Simulation summary

gas-phase dissociation TiEtCl3 → TiCl3 + C2H5
functional: CCSD(T)//ωB97X-D3(BJ)
remark: not checked against measurements; some of this molecule's thresholds have a large triples correction
bond strength (BDE, 0 K): 2.31 eV

cyclo-C(CH₂CH₃)CHCH(O)CHCH adsorption structure on Ru(101̄1)
functional: r²SCAN+rVV10//rev-vdW-DF2
remark: the same calculation in rev-vdW-DF2 missed its lab check
formation energy relative to CH₄(g), H₂O(g) and H₂(g): 5.35 eV

neutral Ge atom interacting with a neutral Sr atom in vacuum, head-on impact, CM-frame energies, lowest electronic state obtained
functional: scalar-relativistic r²SCAN
remark: not checked against measurements
r_min(E = 1000 eV): 0.613 Å
r_min(E = 3000 eV): 0.4297 Å

wz-GaN with a cation-site Sc concentration of 50%, (0001) growth plane, +2% biaxial strain, disorder represented by a single quasi-random Ga₂₄Sc₂₄N₄₈ supercell
functional: LDA
remark: not checked against measurements
clamped static relative permittivity perpendicular to the c axis: 12.03
ε33^S (static): 21.35

gas-phase ion-pair formation e⁻ + Si(nPr)F3 → Si(nPr)F2⁺ + F⁻ + e⁻
functional: B2GP-PLYP-D3(BJ)//ωB97X-D3(BJ)
remark: not checked against measurements
thermochemical threshold at 0 K: 10.82 eV

β-Ga₂O₃, Mn substitutional on Ga (Mn_Ga), charge 0, spin 2, on the Ga site with 6 O at a mean 2.00 Å, about C1 symmetry, nucleus: Mn with 6 O at 1.92 to 2.21 Å, part of the defect and with the most spin
functional: PBEsol on HSE06 geometries
remark: not checked against measurements
nuclear quadrupole coupling constant of ⁵⁵Mn: -50.2 MHz

Pt(cyclo[CH2CH2CHCHCH2CHCHCH]) adsorbed on Si-terminated PtSi(011) (axes b < a < c)
functional: rev-vdW-DF2
minimum bond length from adsorbed-species platinum to surface silicon: 2.45 Å
shortest bond from adsorbate Pt to surface Pt: 2.77 Å
minimum bond length from adsorbed-species carbon to surface silicon: 1.93 Å
maximum Pt–C bond distance in the adsorbate: 2.23 Å
longest carbon-carbon bond length in the adsorbate: 1.55 Å

HCl adsorbed on H-terminated 4H-SiC(0001), with one H on each top Si atom, coverage 1.02 × 10¹⁴ cm⁻², molecular state
functional: HSE06-D3//r²SCAN+rVV10
remark: not checked against measurements
adsorbate binding energy Eb (more negative = stronger binding): -0.17 eV